With LDA on r²SCAN+rVV10 geometries, we obtain for an m-ZrO2 (-111) slab in vacuum (P21/c, 6 cation layers) (bare, doped with 1 Al for Zr and 1 interstitial H per 44 Å² cell, dopants in the second cation layer) (remark: the same calculation in r2SCAN+rVV10 missed its lab check) a segregation energy from the film's middle (negative if favorable) of -0.205 eV per Al.

Calculations on an m-HfO2 (001) slab in vacuum (P21/c, 6 cation layers) (2×1 cell, bare, doped with 1 Al for Hf and 1 interstitial H per 53 Å² cell, dopants in the outermost cation layer) with PBEsol on r²SCAN+rVV10 geometries (remark: the same calculation in r2SCAN+rVV10 missed its lab check) yield a segregation energy from the film's middle (negative if favorable) of -2.113 eV per Al.